Simulation summary

Co₂NiCuAl₄ (Amm2, orthorhombic), neutral Cu_Ni center, 32 atoms per supercell, pure elements as reference | PBEsol | defect formation energy: 0.81 eV
Ti6Rh7Al16 (Fm-3m), Nb substituting for Ti, 1 in 6 | r²SCAN | substitutional energy: -0.08 eV
Ag2ZnSiS4 (Pc), I substituting for S (site 4 of 4), 1 in 16 | r²SCAN | total spin magnetic moment of the cell: 1 Bohr magnetons | max. atomic spin moment m_s: 0.266 Bohr magnetons
OsO₂Cl₂ (I4/mmm, tetragonal), 2D slab, 3 monolayers | rVV10 (remark: doubtful) | energy of cleavage: 0.37 J m⁻²
Si₅C (P-4m2, tetragonal) | HSE06 | D(E) averaged from about 0.4 eV below to about 0.4 eV above E_F: 0.016 states/eV per atom
Y₃Sc₄InN₈ (P-4m2, tetragonal), P_N center (site 2 of 4), sublattice concentration 1/16 | r2SCAN+D3(BJ) | calculated widest band gap in the vicinity of the Fermi level: 0.293 eV | calculated occupied-unoccupied gap: 0.293 eV
NbW₃S₇Se (Cm, monoclinic) | HISS | D(E) averaged from about 0.4 eV below to about 0.4 eV above E_F: 0.194 states/eV per atom
In8PAs7 (Cm), Se substituting for As (site 4 of 7), 1 in 21 | PET-OMAD-S+D3(BJ) (machine-learned potential) | substitutional energy: -0.47 eV
Ti₅Ru₂C₃ (R-3m, rhombohedral), neutral V_Ti center (site 1 of 3), 40-atom supercell | r²SCAN | mean radial shift ⟨Δr⟩ of the defect's first neighbours (negative if inward): 0.093 Å | maximum host-atom displacement: 0.095 Å
Zn₂CrAl₃O₈ (R-3m, rhombohedral), neutral Cr_Zn center, 28-atom supercell | LDA+U | total spin magnetic moment of the cell: 10 Bohr magnetons | max. atomic spin moment m_s: 3.748 Bohr magnetons
niobium dioxide(010) surface (P-1, triclinic), t_film = 8.6 Å | vdW-DF2 | D(E) averaged from about 0.2 eV below to about 0.2 eV above E_F: 0.197 states/eV per atom
In₅Al₂N₂P₅ (Imm2, orthorhombic), neutral V_Al center (next to 4 P), 28 atoms per supercell, pure elements as reference | PBEsol | defect formation energy: 4.11 eV